Calculated properties

Q: What does r2SCAN on r2SCAN+rVV10 geometries give for 2H-phase WSe2 (P63/mmc) with 3.12% Re-for-W substitution (dopant concentration 5.0×10²⁰ cm⁻³) (bulk vdW solid, neutral dopant array, undoped-host lattice parameters from r2SCAN+rVV10, site point group mm2, SOC off) (remark: not checked against measurements; another form is close in energy, and other methods may prefer it)?
A: The computed mean energy of the majority-spin Re d level in the gap relative to the VBM is 0.85 eV, the computed low-energy edge of the majority-spin rhenium d level in the forbidden gap, referenced to the valence band top is 0.78 eV, the computed upper band edge of the in-gap Re d level (majority spin) above the VB edge is 0.92 eV, the fractional occupation of the majority-spin Re d level within the gap is 99 % and the Re character of the majority spin in-gap Re d level is 31 %.